Simulation summary

Q: What does r2SCAN+rVV10 give for C24H22K2O12P4 (P-1)?
A: The hydrostatic pressure coefficient of the energy gap is 14.5 meV/GPa, the computed band gap volume deformation potential is -0.22 eV, the computed volume deformation potential of the minimum direct band gap is -0.16 eV and the bulk modulus under hydrostatic loading is 15.2 GPa.

Task: estimate the r2SCAN result for BaCu2Se2 (Fddd).
Answer: hydrostatic pressure coefficient of the energy gap 37.2 meV/GPa, computed band gap volume deformation potential -2.24 eV, computed volume deformation potential of the minimum direct band gap -2.24 eV and bulk modulus under hydrostatic loading 60.1 GPa

Task: estimate the r2SCAN result for cubic perovskite potassium magnesium hydride.
Answer: hydrostatic pressure coefficient of the energy gap 98.5 meV/GPa, computed band gap volume deformation potential -3.70 eV, computed volume deformation potential of the minimum direct band gap -5.37 eV and bulk modulus under hydrostatic loading 37.5 GPa

Q: What does r2SCAN give for LaMg3P3 (P6_3/mmc)?
A: The hydrostatic pressure coefficient of the energy gap is -31.9 meV/GPa, the computed band gap volume deformation potential is 2.05 eV, the computed volume deformation potential of the minimum direct band gap is 1.92 eV and the bulk modulus under hydrostatic loading is 64.2 GPa.

Task: estimate the r2SCAN result for Sr7V4Te12O41 (P-1).
Answer: hydrostatic pressure coefficient of the energy gap -85.3 meV/GPa, computed band gap volume deformation potential 3.27 eV, computed volume deformation potential of the minimum direct band gap 3.22 eV and bulk modulus under hydrostatic loading 38.3 GPa

Q: What does r2SCAN give for Y6ZnGe2S14 (P3)?
A: The hydrostatic pressure coefficient of the energy gap is 42.0 meV/GPa, the computed band gap volume deformation potential is -2.58 eV, the computed volume deformation potential of the minimum direct band gap is -2.57 eV and the bulk modulus under hydrostatic loading is 61.5 GPa.

Q: What does r2SCAN give for Eu2(CO3)3 (C2)?
A: The hydrostatic pressure coefficient of the energy gap is 31.9 meV/GPa, the computed band gap volume deformation potential is -1.75 eV, the computed volume deformation potential of the minimum direct band gap is -1.71 eV, the d ln μ/d ln V of the magnetic moment μ is 0.16 and the bulk modulus under hydrostatic loading is 54.7 GPa.

Task: estimate the r2SCAN result for AgSnVO5 (C2/c).
Answer: hydrostatic pressure coefficient of the energy gap -49.3 meV/GPa, computed band gap volume deformation potential 2.87 eV, computed volume deformation potential of the minimum direct band gap 3.79 eV and bulk modulus under hydrostatic loading 58.3 GPa

Task: estimate the r2SCAN+rVV10 result for C30H15IN9 (P1).
Answer: hydrostatic pressure coefficient of the energy gap -88.1 meV/GPa, computed band gap volume deformation potential 0.94 eV, computed volume deformation potential of the minimum direct band gap 0.56 eV and bulk modulus under hydrostatic loading 10.7 GPa

Task: estimate the r2SCAN result for Ba3V4O13 (C2/c).
Answer: hydrostatic pressure coefficient of the energy gap 22.3 meV/GPa, computed band gap volume deformation potential -0.93 eV, computed volume deformation potential of the minimum direct band gap -0.72 eV and bulk modulus under hydrostatic loading 41.5 GPa

Q: What does r2SCAN give for TlAg(CO3)2 (R-3)?
A: The hydrostatic pressure coefficient of the energy gap is -17.4 meV/GPa, the computed band gap volume deformation potential is 1.22 eV and the bulk modulus under hydrostatic loading is 69.8 GPa.

Task: estimate the r2SCAN result for SrNiIO6 (C2).
Answer: hydrostatic pressure coefficient of the energy gap -1.4 meV/GPa, computed band gap volume deformation potential 0.14 eV, computed volume deformation potential of the minimum direct band gap 0.03 eV, d ln μ/d ln V of the magnetic moment μ 0.35 and bulk modulus under hydrostatic loading 97.6 GPa

Q: What does r2SCAN give for orthorhombic bismuth vanadate?
A: The hydrostatic pressure coefficient of the energy gap is -38.2 meV/GPa, the computed band gap volume deformation potential is 3.34 eV, the computed volume deformation potential of the minimum direct band gap is 3.56 eV and the bulk modulus under hydrostatic loading is 87.3 GPa.
Measurements on BiVO4 (C2/c) find a bulk modulus of 150 GPa.

Task: estimate the r2SCAN+rVV10 result for CaZn2(BO3)2 (P-3).
Answer: hydrostatic pressure coefficient of the energy gap 62.7 meV/GPa, computed band gap volume deformation potential -3.35 eV, computed volume deformation potential of the minimum direct band gap -3.60 eV and bulk modulus under hydrostatic loading 53.5 GPa

Task: estimate the r2SCAN+rVV10 result for Ba4P3 (Pbam).
Answer: hydrostatic pressure coefficient of the energy gap -47.8 meV/GPa, computed band gap volume deformation potential 1.63 eV, computed volume deformation potential of the minimum direct band gap 1.39 eV and bulk modulus under hydrostatic loading 34.0 GPa

Q: What does r2SCAN give for Dy3NS3 (Pnma) (remark: 4f levels left out)?
A: The hydrostatic pressure coefficient of the energy gap is -62.8 meV/GPa, the computed band gap volume deformation potential is 4.63 eV, the computed volume deformation potential of the minimum direct band gap is 4.63 eV and the bulk modulus under hydrostatic loading is 73.7 GPa.